Simulation summary

1. fluorinated m-HfO2(-111) slab with 18.3 F atoms per nm² of surface, N atom (bonded to 2 C and Zr, and to Hf of the surface) of intact adsorbed ZrCp(NMe2)3, adsorbed at an areal density of 0.76/nm²: r²SCAN+rVV10 (remark: the surface is metastable, as it has a lower form; partly dissociated, with a bond stretched by over 18%; a bond of the surface opens) shortest N–C bond 1.48 Å, largest bonded N–C distance 1.49 Å, d(N–Zr) 2.46 Å, nitrogen–hafnium bond distance to the surface 2.15 Å, vertical offset Δz from the highest non-H atom of the pre-adsorption surface 1.5 Å